Simulation summary

Crystal, Symmetry, System, Functional, Remark, Defect formation energy [eV]
GaIn2Mg5, C2/m, "neutral interstitial magnesium, 32-atom supercell, elemental reference states", LDA, doubtful: it includes the strain energy of another functional's geometry, 0.61
Al2As4In5Sb3, Cm, "neutral arsenic on the antimony site (next to 4 In), 28-atom supercell, elemental reference states", vdW-DF2, doubtful: it includes the strain energy of another functional's geometry, -0.73
CaMo6Te6, P-6, "neutral interstitial tellurium, 26-atom supercell, elemental reference states", PET-OMat-S (machine-learned potential), -, 1.77
Cs2O3Sn2, R-3m, "neutral cesium vacancy (site 1 of 2), 28-atom supercell, elemental reference states", MACE-MPA-0 (machine-learned potential), -, 1.78
Ge2La2NSc2, I4/mmm, "neutral scandium vacancy, 35-atom supercell, elemental reference states", PET-OMat-S (machine-learned potential), -, 2.62
Ti3Ir2CuGaAl2, Amm2, "neutral Ga-on-Ir antisite, 27-atom cell, from the pure elements", r²SCAN+SOC, -, 1.61
GeIO6Rb, P312, "neutral interstitial germanium, 27-atom supercell, elemental reference states", PBEsol+D3(BJ), doubtful: it includes the strain energy of another functional's geometry, 0.28
SSnTe, Imma, "neutral tellurium vacancy, 36-atom supercell, elemental reference states", r²SCAN+rVV10, doubtful: it includes the strain energy of another functional's geometry, 0.94
Al4Ga3P3Sb4, Cm, "neutral gallium vacancy (next to 4 Sb), 42-atom supercell, elemental reference states", HSE06, doubtful: it includes the strain energy of another functional's geometry, 2.91
Ir6CoGa5, Immm, "neutral Ga vacancy (site 2 of 3), 24-atom cell, from the pure elements", r2SCAN, doubtful: it includes the strain energy of another functional's geometry, 1.61
La2CdZnAs2O2, P-4m2, "neutral As vacancy, 32-atom cell, from the pure elements", r2SCAN, doubtful, 1.86
Na2AgTlF6, R3, "neutral Tl-on-Ag antisite, 40-atom cell, from the pure elements", HSE06, -, -1.16
As5In6Sb, C2, "neutral antimony on the indium site (site 2 of 3), 36-atom supercell, elemental reference states", SevenNet-l3i5 (machine-learned potential), -, 1.22
Cl6LiRb2Ti, P-3m1, "neutral rubidium vacancy, 30-atom supercell, elemental reference states", BEEF-vdW, doubtful: it includes the strain energy of another functional's geometry, 2.92
Ga4PAsSb2, R3m, "neutral P vacancy, 32-atom cell, from the pure elements", PBEsol, doubtful: a label or description may not fit the structure that was computed, 2.15
CuGa4Rh3Sr2, P-4m2, "neutral gallium on the rhodium site (5-fold site), 30-atom supercell, elemental reference states", vdW-DF3-opt1, doubtful: it includes the strain energy of another functional's geometry, 0.69
CaGeTa, P4/nmm, "neutral interstitial carbon atom, 24-atom supercell, elemental reference states", r²SCAN+SOC, doubtful: it includes the strain energy of another functional's geometry, -0.67
InZr7, Fm-3m, "neutral interstitial zirconium, In-rich environment, 32 atoms per supercell", HSE06, doubtful: it includes the strain energy of another functional's geometry, 3.29
AlGaNP, Cm, "neutral nitrogen vacancy (site 1 of 3), 36-atom supercell, elemental reference states", HSE06, doubtful: it includes the strain energy of another functional's geometry, 3.90
CHfNTi, P4/mmm, "neutral titanium vacancy, 32-atom supercell, elemental reference states", MACE-MPA-0 (machine-learned potential), doubtful: the cell's symmetry or starting geometry may have kept it from a lower structure, 5.28
Mg2ZnO3, Cmmm, "neutral O vacancy (site 2 of 4), 48-atom cell, from the pure elements", r2SCAN, -, 6.10
Ag5F6, C2/m, "neutral silver vacancy (site 2 of 3), Ag-rich environment, 33 atoms per supercell", r2SCAN, doubtful: it includes the strain energy of another functional's geometry, 0.69
CdS2Zn, Pmm2, "neutral zinc on the cadmium site (site 2 of 2), 24-atom supercell, elemental reference states", HSE06, doubtful: it includes the strain energy of another functional's geometry, -0.45
SrCa2Ga2, P4/mbm, "neutral Sr vacancy, 30-atom cell, from the pure elements", PBEsol, doubtful, 1.10
S2Se2SnZr, Cm, "neutral sulfur on the tin site, 24-atom supercell, elemental reference states", r2SCAN, -, 2.65
Co4NbTa, P-6m2, "neutral cobalt on the niobium site, 36-atom supercell, elemental reference states", r²SCAN+rVV10, -, 0.09
SnGeSi4N8, I-4, "neutral Ge-on-Si antisite, 28-atom cell, from the pure elements", LDA, doubtful: it includes the strain energy of another functional's geometry, 2.28
C2GaTi4, Cmcm, "neutral gallium vacancy, 42-atom supercell, elemental reference states", r²SCAN+SOC, doubtful: it includes the strain energy of another functional's geometry, 2.68
O8Rb, P4/mmm, "neutral oxygen vacancy, O-rich environment, 36 atoms per supercell", MACE-MPA-0 (machine-learned potential), doubtful: it includes the strain energy of another functional's geometry, 1.07
AlGa5P3Sb3, Pmm2, "neutral aluminum on the phosphorus site (site 3 of 3), 24-atom supercell, elemental reference states", PET-OMat-S (machine-learned potential), -, 2.65
MnV2ZrO6, R3, "neutral H interstitial, 40-atom cell, from the pure elements", r2SCAN, -, 0.89
AuPd8Sn6, R-3, "neutral tin vacancy, 30-atom supercell, elemental reference states", r²SCAN+SOC, doubtful: it includes the strain energy of another functional's geometry, 2.15